First-principles data

bare Mo(110) surface, surface Mo atom (bonded to H and 10 Mo, and to C of the adsorbate; 0.2 Å above the adsorbate-free surface's top heavy atom) beside intact adsorbed InMe3, coverage 0.89 per nm² by RPBE ΔSCF on r²SCAN+rVV10 geometries (remark: its lab check passed, but had no case like this; partly dissociated, with a bond stretched by over 18%; at best metastable, as a reacted form is lower) -> core-level Mo 3d5/2 binding energy (from the Fermi level, calibrated to one measured line) 227.92 eV, core-level Mo 3d5/2 binding-energy shift (relative to the substrate's own line) 0.03 eV